At the DFT-PBEsol level, the (001) surface of ZnVO3 (P-1) (15.0 Å film) shows a surface energy per unit area of 0.48 J/m2.
According to DFT (LDA), the (11-20) surface of InAl3PAs3 (R3m) (4.1 Å film) (remark: doubtful: it includes the strain energy of another functional's geometry) has a surface energy per unit area of 0.75 J/m2.
According to DFT-r2SCAN, the TaZrScO6 (100) surface (P42nm) (slab thickness = 9.6 Å) has a surface energy per unit area of 1.28 J/m2.
At the DFT-r2SCAN level, the (010) surface of Ba2GeO2S2 (P21/m) (6.1 Å film) shows a surface energy per unit area of 0.37 J/m2.
At the PET-OMAD-S (machine-learned potential) level, the VTi3CN3 (11-20) surface (R3m) (slab thickness = 4.4 Å) shows a surface energy per unit area of 3.18 J/m2.
According to PBEsol+SOC, the AlCo2Fe2 (0001) surface (R-3m) (slab thickness = 4.1 Å) has a surface energy per unit area of 2.86 J/m2.
According to DFT-PBEsol, the (11-20) surface of NaBeP (P63/mmc) (5.5 Å film) has a surface energy per unit area of 1.07 J/m2.
At the r2SCAN+D3(BJ)-ATM level, a (101) slab of U3Si (triuranium silicide) (I4/mcm) (slab thickness = 9.7 Å) (remark: doubtful: it includes the strain energy of another functional's geometry) shows a surface energy per unit area of 2.07 J/m2.
According to DFT-HSE06, the (110) surface of FeBiO4 (I41md) (7.3 Å film) (remark: doubtful: it includes the strain energy of another functional's geometry) has a surface energy per unit area of 0.64 J/m2.
At the DFT-HSE06 level, a (001) slab of PbPo (lead polonide) (Fm-3m) (slab thickness = 6.6 Å) shows a surface energy per unit area of 0.10 J/m2.
At the MACE-MPA-0 (machine-learned potential) level, the In2CuNiPd (11-20) surface (P3m1) (slab thickness = 8.6 Å) shows a surface energy per unit area of 0.88 J/m2.
At the MACE-MPA-0 (machine-learned potential) level, the Ir2La5 (001) surface (C2/c) (slab thickness = 10.9 Å) shows a surface energy per unit area of 0.79 J/m2.
According to DFT-HSE06, the (10-10) surface of Y3PtAl3Si2 (P-62m) (5.9 Å film) (remark: doubtful: it includes the strain energy of another functional's geometry) has a surface energy per unit area of 1.29 J/m2.
According to DFT-PBEsol, the GaInTe3 (010) surface (P21/c) (slab thickness = 8.1 Å) has a surface energy per unit area of 0.17 J/m2.
According to optB88-vdW, a (001) slab of FeSi2 (iron disilicide) (P4/mmm) (slab thickness = 5.1 Å) (remark: doubtful: it includes the strain energy of another functional's geometry) has a surface energy per unit area of 2.13 J/m2.
According to HISS, the Ga6P5As (10-10) surface (P31m) (slab thickness = 5.8 Å) (remark: doubtful: it includes the strain energy of another functional's geometry) has a surface energy per unit area of 0.89 J/m2.
According to WC, the AgScLa2 (110) surface (P4mm) (slab thickness = 15.1 Å) (remark: doubtful: it includes the strain energy of another functional's geometry) has a surface energy per unit area of 1.03 J/m2.
At the DFT-r2SCAN level, a (010) slab of CaNb2O6 (calcium metaniobate) (C2/m) (slab thickness = 5.7 Å) shows a surface energy per unit area of 1.04 J/m2.
At the r2SCAN+SOC level, the YCa3 (100) surface (P4/nmm) (slab thickness = 9.4 Å) (remark: doubtful: it includes the strain energy of another functional's geometry) shows a surface energy per unit area of 0.67 J/m2.
According to HISS, the BiCuBa (11-20) surface (P-6m2) (slab thickness = 9.3 Å) (remark: doubtful: it includes the strain energy of another functional's geometry) has a surface energy per unit area of 0.63 J/m2.
According to DFT-r2SCAN, the (11-20) surface of Mo3Ru2Ni (P-6m2) (8.2 Å film) has a surface energy per unit area of 2.67 J/m2.
At the HISS level, the Zn4HgS3Se2 (100) surface (Imm2) (slab thickness = 3.9 Å) (remark: doubtful: it includes the strain energy of another functional's geometry) shows a surface energy per unit area of 0.31 J/m2.
According to WC, the Sn4Au3 (100) surface (C2/m) (slab thickness = 11.3 Å) (remark: doubtful: it includes the strain energy of another functional's geometry) has a surface energy per unit area of 0.90 J/m2.
According to PET-OMat-S (machine-learned potential), the Al3Cu2Ni2 (11-20) surface (R3m) (slab thickness = 5.4 Å) has a surface energy per unit area of 1.38 J/m2.
According to MACE-MPA-0 (machine-learned potential), the CuIr4RuW2 (11-20) surface (P3m1) (slab thickness = 6.8 Å) has a surface energy per unit area of 2.77 J/m2.
At the r2SCAN+rVV10 level, the TiGeO4 (001) surface (P21/c) (slab thickness = 9.8 Å) (remark: doubtful: it includes the strain energy of another functional's geometry) shows a surface energy per unit area of 1.55 J/m2.
According to PET-OMat-S (machine-learned potential), the (100) surface of MnNiCu2 (I-4m2) (3.6 Å film) has a surface energy per unit area of 1.79 J/m2.
At the TM level, the AlInNSb (11-20) surface (P3m1) (slab thickness = 3.9 Å) (remark: doubtful: it includes the strain energy of another functional's geometry) shows a surface energy per unit area of 0.33 J/m2.
At the MS1 level, the Al3CuRu2 (100) surface (Pmma) (slab thickness = 10.4 Å) (remark: doubtful: it includes the strain energy of another functional's geometry) shows a surface energy per unit area of 2.22 J/m2.
At the HISS level, the Bi4Y5Se (100) surface (I4/m) (slab thickness = 9.7 Å) (remark: doubtful: it includes the strain energy of another functional's geometry) shows a surface energy per unit area of 0.76 J/m2.
According to mBEEF, the L12 Rh3Nb (111) surface (slab thickness = 4.4 Å) (remark: doubtful: it includes the strain energy of another functional's geometry) has a surface energy per unit area of 2.25 J/m2.
At the DFT-r2SCAN level, the (100) surface of CaRuCoAs2 (I-4m2) (4.0 Å film) (remark: doubtful: it includes the strain energy of another functional's geometry) shows a surface energy per unit area of 1.21 J/m2.